DFT results

Within DFT (r2SCAN), an O atom (bonded to 2 In, 1 Ga and 1 Zn; 3.98 Å from the defect) at an O vacancy holding one H (charge -1; as H on metal; the missing O was bonded to 1 In, 1 Ga and 2 Zn; nearest metals Ga at 1.7 Å, Zn at 1.9 Å, In at 2.1 Å, Zn at 2.2 Å and Zn at 3.4 Å) in amorphous InGaZnO4 (cooled at 270 K/ps) (remark: such values missed their lab check; a learned potential made the glass; metals trap two of the electrons, and in HSE06 such forms are almost never as stable as charge +1; the sign means little, as η is near 1) is found to have a ¹⁷O quadrupole coupling C_Q (eQV_zz/h) of 2.85 MHz and a η (EFG) of 0.94. An O atom (bonded to 1 Ga and 2 Zn; 2.76 Å from the defect) at an O vacancy holding two H (charge +2; as one H on metal and a hydroxyl; the missing O was bonded to 2 Ga and 2 Zn; nearest metals Ga at 1.7 Å, Ga at 2.3 Å, Zn at 2.4 Å, Zn at 2.5 Å and Ga at 3.5 Å) in non-crystalline Ga-Zn oxide of metal composition Ga:Zn = 2:1 was studied in LAK on r2SCAN geometries (remark: such values missed their lab check; a learned potential made the glass), where its ¹⁷O quadrupole coupling C_Q (eQV_zz/h) equals -4.34 MHz. An O atom (bonded to 2 In and 2 Zn; 2.79 Å from the defect) at an O vacancy (charge +2; the missing O was bonded to 2 Ga and 2 Zn; nearest metals Ga at 1.9 Å, Zn at 2.4 Å, Ga at 2.4 Å, Zn at 2.5 Å and Zn at 3.6 Å) in a-InGaZnO (In:Ga:Zn = 2:1:3) was studied in DFT (r2SCAN) (remark: such values missed their lab check; a learned potential made the glass; includes a lasting rearrangement of the glass; the sign means little, as η is near 1), where its ¹⁷O quadrupole coupling C_Q (eQV_zz/h) equals -1.53 MHz and its η (EFG) equals 0.98. An O atom (bonded to 2 Ga and 1 Zn at 1.83 to 1.96 Å) in a-InGaZnO (In:Ga:Zn = 1:4:1) (melt-quench model no. 3, without defects) was studied in DFT (r2SCAN) (remark: such values missed their lab check; a learned potential made the glass), where its ¹⁷O quadrupole coupling C_Q (eQV_zz/h) equals 5.45 MHz and its η (EFG) equals 0.40. An O atom (neighbours Ga at 1.81 Å (which has 4 O), Ga at 1.88 Å (5 O), In at 2.10 Å (6 O); 3.44 Å from the defect) at an O vacancy (charge 0; the missing O was bonded to 3 In and 1 Ga; nearest metals In at 1.9 Å, In at 2.1 Å, In at 2.4 Å, Ga at 2.4 Å and Ga at 3.7 Å) in a-InGaZnO (In:Ga:Zn = 3:2:1) was studied in DFT (r2SCAN) (remark: such values missed their lab check; a learned potential made the glass; it may ionize in a larger cell; the sign means little, as η is near 1), where its ¹⁷O quadrupole coupling C_Q (eQV_zz/h) equals 3.85 MHz and its η (EFG) equals 0.89. An O atom (bonded to 3 Ga; 3.10 Å from the defect) at an O vacancy with one H 3.0 Å away (charge -1; as H on metal; the missing O was bonded to 3 Ga; the metals nearest to the vacant site are Ga at 1.0 Å, Ga at 1.8 Å, Ga at 2.5 Å, Ga at 3.0 Å and Ga at 3.2 Å) in Ga<sub>2</sub>O<sub>3</sub> in the amorphous state was studied in DFT (r2SCAN) (remark: such values missed their lab check; a learned potential made the glass; metals trap two of the electrons; includes a lasting rearrangement of the glass), where its ¹⁷O quadrupole coupling C_Q (eQV_zz/h) equals 3.45 MHz and its η (EFG) equals 0.49. An O atom (bonded to 4 In at 2.21 to 2.23 Å) in non-crystalline In-Zn oxide of metal composition In:Zn = 5:1 (melt-quench model no. 7, without defects) was studied in DFT (r2SCAN) (remark: such values missed their lab check; a learned potential made the glass; the sign means little, as η is near 1), where its ¹⁷O quadrupole coupling C_Q (eQV_zz/h) equals -1.30 MHz and its η (EFG) equals 0.99. Within LAK on r2SCAN geometries, an O atom (bonded to 2 In, 1 Ga and 1 Zn; 2.74 Å from the defect) at an O vacancy holding one H (charge +1; as H on metal; the missing O was bonded to 1 In, 1 Ga and 1 Zn; nearest metals In at 1.7 Å, Zn at 2.1 Å, Ga at 2.4 Å, In at 3.2 Å and In at 3.4 Å) in a-InGaZnO (In:Ga:Zn = 2:3:1) (remark: such values missed their lab check; a learned potential made the glass; includes a lasting rearrangement of the glass) is found to have a ¹⁷O quadrupole coupling C_Q (eQV_zz/h) of -2.29 MHz. An O atom (bonded to 2 Ga and 1 Zn; 2.41 Å from the defect) at an O vacancy (charge +2; the missing O was bonded to 1 In, 1 Ga and 2 Zn; nearest metals Zn at 2.1 Å, Zn at 2.3 Å, Ga at 2.3 Å, In at 2.6 Å and Ga at 2.9 Å) in a-InGaZnO (In:Ga:Zn = 1:1:4) was studied in DFT (r2SCAN) (remark: such values missed their lab check; a learned potential made the glass), where its ¹⁷O quadrupole coupling C_Q (eQV_zz/h) equals 4.58 MHz and its η (EFG) equals 0.68. An O atom (bonded to 5 In; 3.68 Å from the defect) at an O vacancy (charge +2; the missing O was bonded to 2 In and 2 Ga; nearest metals Ga at 2.0 Å, Ga at 2.1 Å, In at 2.4 Å, In at 2.5 Å and Ga at 3.2 Å) in non-crystalline In-Ga oxide of metal composition In:Ga = 1:1 was studied in LAK on r2SCAN geometries (remark: such values missed their lab check; a learned potential made the glass), where its ¹⁷O quadrupole coupling C_Q (eQV_zz/h) equals 2.19 MHz. An O atom (neighbours Ga at 1.84 Å (which has 4 O), Ga at 1.89 Å (4 O), Ga at 2.24 Å (5 O); 3.41 Å from the defect) at an O vacancy holding one H (charge +1; as H on metal; the missing O was bonded to 3 Ga; nearest metals Ga at 1.8 Å, Ga at 2.0 Å, Ga at 2.1 Å, Ga at 3.1 Å and Ga at 3.6 Å) in non-crystalline In-Ga oxide of metal composition In:Ga = 1:5 was studied in LAK on r2SCAN geometries (remark: such values missed their lab check; a learned potential made the glass), where its ¹⁷O quadrupole coupling C_Q (eQV_zz/h) equals 5.30 MHz and its η (EFG) equals 0.87. Within LAK on r2SCAN geometries, an O atom (bonded to 1 Ga and 2 Zn; 3.82 Å from the defect) at interstitial H (charge -1; as a hydroxyl; nearest metals Ga at 2.5 Å, Zn at 2.6 Å, Zn at 2.7 Å, Ga at 2.7 Å and Ga at 3.6 Å) in non-crystalline Ga-Zn oxide of metal composition Ga:Zn = 1:1 (remark: such values missed their lab check; a learned potential made the glass; metals trap two of the electrons; includes a lasting rearrangement of the glass; the sign means little, as η is near 1) is found to have a ¹⁷O quadrupole coupling C_Q (eQV_zz/h) of -3.53 MHz. Within DFT (r2SCAN), an O atom (bonded to 4 In; 2.90 Å from the defect) at an O vacancy holding one H (charge +1; as H on metal; the missing O was bonded to 3 In and 1 Zn; nearest metals In at 1.9 Å, In at 2.3 Å, In at 2.3 Å, Zn at 2.7 Å and In at 3.3 Å) in non-crystalline In-Zn oxide of metal composition In:Zn = 2:1 (remark: such values missed their lab check; a learned potential made the glass) is found to have a ¹⁷O quadrupole coupling C_Q (eQV_zz/h) of 3.34 MHz and a η (EFG) of 0.54. An O atom (bonded to 2 In and 3 Zn; 3.96 Å from the defect) at an O vacancy (charge +2; the missing O was bonded to 2 In and 2 Zn; nearest metals In at 2.4 Å, In at 2.5 Å, Zn at 2.6 Å, Zn at 2.6 Å and Zn at 3.4 Å) in non-crystalline In-Zn oxide of metal composition In:Zn = 1:5 was studied in HSE06 on r2SCAN geometries (remark: such values missed their lab check; a learned potential made the glass), where its ¹⁷O quadrupole coupling C_Q (eQV_zz/h) equals -1.10 MHz. Within LAK on r2SCAN geometries, an O atom (neighbours Zn at 1.88 Å (which has 4 O), Zn at 2.04 Å (4 O), In at 2.24 Å (6 O), In at 2.30 Å (5 O); 2.37 Å from the defect) at interstitial H (charge -1; as H on metal; nearest metals Zn at 1.6 Å, In at 1.8 Å, Zn at 2.4 Å, Zn at 2.9 Å and Zn at 3.1 Å) in non-crystalline In-Zn oxide of metal composition In:Zn = 1:2 (remark: such values missed their lab check; a learned potential made the glass; usually not the lowest form at this charge) is found to have a ¹⁷O quadrupole coupling C_Q (eQV_zz/h) of 3.37 MHz and a η (EFG) of 0.51. An O atom (bonded to 1 In, 1 Ga and 1 Zn; to 1 In, 1 Ga and 2 Zn without the defect; 3.17 Å from the defect) at an O vacancy holding two H (charge +2; as one H on metal and a hydroxyl; the missing O was bonded to 2 In and 2 Zn; nearest metals Zn at 1.9 Å, In at 2.2 Å, In at 2.5 Å, Zn at 2.6 Å and Ga at 3.3 Å) in a-InGaZnO (In:Ga:Zn = 1:1:2) was studied in DFT (r2SCAN) (remark: such values missed their lab check; a learned potential made the glass), where its ¹⁷O quadrupole coupling C_Q (eQV_zz/h) equals 5.84 MHz and its η (EFG) equals 0.25.